{"compound": "ZrSnSe₄", "space_group": "Imma, orthorhombic", "method": "DFT (PBE)", "energy of formation [eV/atom]": -0.78}
{"compound": "Mn₂Sb", "space_group": "P4/nmm, tetragonal", "system": "applied [001]–[110] shear of +4.5%", "method": "DFT (PBEsol)", "remark": "not the ground state; doubtful", "spin polarisation near the Fermi level [%]": -14.85}